PBE predicts that Zn substituting for Al in Cu2InAlO4 (P-1) (1 in 4) has a unit-cell edge length a of 3.156 angstrom, a lattice constant b of 5.487 angstrom, a cell parameter along the c axis of 6.038 angstrom, an avg. dopant–NN distance (6 neighbors) of 2.181 angstrom and a relative change in volume per atom of 1.872 %.